{"formula": "in-layer Nb interstitial defect in free-standing ML 2H-MoS2", "xc": "r2SCAN+rVV10 + spin-orbit coupling", "remark": "the same atoms are lower as another defect; such values missed their lab check", "(+1/+2) level relative to the valence band maximum [eV]": -0.68, "(+1/+2) level's depth below the conduction band minimum [eV]": 2.41, "absolute (+2/+1) transition level (vacuum level = 0) [eV]": -6.80, "(0/+1) level relative to the valence band maximum [eV]": 0.17, "(0/+1) level's depth below the conduction band minimum [eV]": 1.56, "absolute (+1/0) transition level (vacuum level = 0) [eV]": -5.95}
{"formula": "ZB indium(III) phosphide", "case": "Ti-for-In substitution, total spin moment of 0 μB in the +1 charge state and 1 μB in the 0 charge state", "xc": "r2SCAN", "remark": "this method missed its lab check", "(0/+1) level relative to the valence band maximum [eV]": 0.66, "(0/+1) level's depth below the conduction band minimum [eV]": 0.37, "experiment": "InP (F-43m): defect level below the conduction band 0.6 eV (for Ti, deep donor, approximate)"}
{"formula": "rutile germania", "sg": "P42/mnm", "case": "Au interstitial", "xc": "r2SCAN with HSE06 band edges", "remark": "a lower state may be missing; spin-orbit coupling matters here, and is left out; less sure for a partly filled d or f shell; an unsure finite-size correction; the host's gap may be too narrow", "(+3/+4) level relative to the valence band maximum [eV]": 0.73, "(+3/+4) level's depth below the conduction band minimum [eV]": 3.03, "(+2/+3) level relative to the valence band maximum [eV]": 1.22, "(+2/+3) level's depth below the conduction band minimum [eV]": 2.54}
{"formula": "diamond cubic silicon", "case": "substitutional Pt atom neighboring the H interstitial, charge-state-specific ground-state geometry", "xc": "r2SCAN", "(0/+1) level relative to the valence band maximum [eV]": 0.17, "dε(+1/0)/dP, referenced to the VBM [meV/GPa]": 0, "∂(E_CBM − ε(+1/0))/∂P [meV/GPa]": -18}
{"formula": "zinc-blende ZnSe", "sg": "F-43m", "case": "Se on the Zn site, total spin moment of 0 μB in the +2 charge state and 1 μB in the +1 charge state", "xc": "HISS", "remark": "this method missed its lab check", "(+1/+2) level relative to the valence band maximum [eV]": 0.29, "(+1/+2) level's depth below the conduction band minimum [eV]": 2.57}
{"formula": "HZO", "sg": "Pc", "case": "Mg-for-Hf substitution neighboring an O vacancy, O position, neighbour shell 2 Hf + 1 Zr averaging 2.11 Å, spin moment 1 μB at q = +1, 0 μB at q = 0", "xc": "r2SCAN", "remark": "one charge is never the lowest (negative U); the host itself traps this carrier about as well; this method missed its lab check", "(0/+1) level relative to the valence band maximum [eV]": 0.04, "(0/+1) level's depth below the conduction band minimum [eV]": 4.42}
{"formula": "Y_i in a-SiOCN:H (11% H)", "case": "mean over the most stable site of each cell", "xc": "r2SCAN", "remark": "not checked against measurements; the glass is a bond-switching model; charge or spin leaves the guest in some cells", "(0/+1) level relative to the valence band maximum [eV]": 3.37}
{"formula": "m-zirconium dioxide", "case": "Ir-for-Zr substitution, total spin moment of 4 μB in the +3 charge state and 3 μB in the +2 charge state", "xc": "DD-r2SCAN", "remark": "the spin is unsure; the host itself traps this carrier about as well", "(+2/+3) level relative to the valence band maximum [eV]": 0.69, "(+2/+3) level's depth below the conduction band minimum [eV]": 5.32}